Al4GaNP4 (#44) by r2SCAN => avg. NN distance (Al) 2.111 Å
CdZn3Se2Te2 (R3m), (11-20) surface, 4.2 Å film by r2SCAN => IP 5.82 eV
MgPt6Pd (#225), neutral platinum-on-palladium antisite, cell size N_atoms = 32 by r2SCAN => near-Fermi-level density of states (DOS, window half-width ≈ 0.4 eV) 0.936 states/eV per atom
Rh4Ni3Sn (#139) by PBEsol => volume 13.1 Å^3/atom